DFT results

According to r2SCAN+rVV10, Bi6S5Se2Te4Zn2 (P3m1) has a bulk modulus of 38 GPa.

According to r2SCAN+rVV10, F32GeMg3Zn12 (Cmmm) has a density of 4.62 g/cm³, an energy above competing phases of 28 meV/atom and a cohesive energy of 3.99 eV/atom.

At the r²SCAN level, HfIrRu2Ti2 (P-3m1) shows a volume of 15.4 Å³/atom.

At the an optimally tuned hybrid (PBE-based) level, K2S4SbSeV (Pnma) shows a tuned share of exact exchange at short range of 36.0 % and a spread of the Wannier function that it's tuned on of 2.49 Å².

According to HSE06+D3, Se2TlY (Fd-3m) has a formation energy of -1.55 eV/atom.

According to r2SCAN+U, IrMoO4 (P2/c) has a net magnetic moment of 0.17 μB/atom.

At the r²SCAN level, the H interstitial (H_i) in Bi2Ca3Pd15 (P4/mmm) shows a binding energy of one added H atom of 0.55 eV, a volume that one added H atom takes up of 3.4 Å³ and a change of the cell's net moment with one H atom added of 0.00 μB.

According to r2SCAN+rVV10, As4Br2F4Ir4Sr5 (I4/mmm) has a density of 7.82 g/cm³, an energy above competing phases of -5 meV/atom, a cohesive energy of 5.23 eV/atom and a states at Fermi level of 0.22 per eV per atom.

According to HSE06, AgVO2(OH)2 (C2/c) has a calculated band gap of 3.30 eV.

At the HSE06 level, LaO6SbSrZn (P21) shows a calculated least direct gap of 4.35 eV and a calculated band gap with spin-orbit coupling of 4.35 eV.

At the r²SCAN level, the (10-10) surface of CN2Ta6 (P-31m) shows a work function of 3.91 eV.

At the r2SCAN+rVV10 level, AgBi2Te4 (C2/m) shows a volume of 31.6 Å³/atom.

According to r²SCAN, Ag2LaMg10 (Fmmm) has a density of 3.37 g/cm³, an energy above competing phases of 9 meV/atom, a cohesive energy of 2.19 eV/atom and a states at Fermi level of 0.49 per eV per atom.

According to r2SCAN+rVV10, Nb5Tl2Te2 (P4/mmm) has a density of 9.19 g/cm³, a cohesive energy of 5.03 eV/atom and a states at Fermi level of 0.889 per eV per atom.

At the DD-r2SCANH with spin-orbit coupling level, In4Se3 (Pnnm) shows an excess of the least direct gap over the band gap by DD-r2SCANH of 0.02 eV.

At the HSE06 level, Ba2O7Ta2 (Cmcm) shows a formation energy of -3.12 eV/atom.

At the r2SCAN+rVV10 level, the (110) surface of N2O6Sr (Pa-3) shows a surface energy of 0.43 J/m2.

At the r²SCAN level, κ-Al2O3 shows a formation energy of -3.28 eV/atom. Measurements on Al2O3 (Pna21) find a formation enthalpy of -397 kcal/mol (κ, 298 K).

At the r²SCAN level, the (11-1) surface of GeO6Ti2 (P-1) shows a surface energy of 0.88 J/m2.

At the r2SCAN+D4 level, Ga3PtTe (R-3m) shows a bulk modulus of 48 GPa.

According to r2SCAN+rVV10, the (112) surface of Br2Cl4K2PbSn (P21/c) (remark: perhaps lowered by a distortion) has a surface energy of 0.21 J/m2.

At the r²SCAN level, Sb2Si2O7 (P-1) shows a formation energy of -2.26 eV/atom.

At the r2SCAN+rVV10 level, Be11Cs2Hf12HgNiTe12 (P1) shows a net magnetic moment of 0.00 μB/atom.

According to r²SCAN, hexagonal Mn5Si3 has a shear modulus of 89 GPa and a Young's modulus of 222 GPa.

At the the study of adsorption in BEEF-vdW (on RPBE's structures) level, the (230) surface of GeSi2Ti3 (Pnma) (slab: large) shows a spread of the adsorption energy of H over BEEF-vdW's ensemble of 0.07 eV, a spread of the adsorption energy of N over BEEF-vdW's ensemble of 0.25 eV and a spread of the adsorption energy of H less that of N over BEEF-vdW's ensemble of 0.23 eV.

According to r²SCAN, Zr6In4C3H2 (R3m) has a mean surface energy of the equilibrium shape of 0.87 J/m², a share of the equilibrium shape on its main form of face of 61 %, a flatness of the equilibrium shape of 2.86, an elongation of the equilibrium shape of 1, a sphericity of the equilibrium shape of 0.72 and a formation energy of a 5 nm particle of -0.585 eV per atom.

At the r2SCAN+rVV10 level, HfNbS4 (P2/m) shows a volume of 20.8 Å³/atom.

At the HSE06 level, AlGeLaO6Sr (P4/nmm) shows a calculated band gap of 5.19 eV.

According to HSE06, Ag2BiBr2F3 (P-1) has a formation energy of -1.45 eV/atom.

At the r2SCAN+D4 level, BiI2LiSe (P3m1) shows a volume of 34.0 Å³/atom.

At the PBEsol level, BiAsO4 (P21/c) shows a density of 7.20 g/cm³ and an energy above competing phases of -128 meV/atom. As measured, it has a density of 7.14 g/cm³ (monoclinic, 298 K).

At the r²SCAN level, HfTi12 (P63/m) shows a formation energy of 0.02 eV/atom.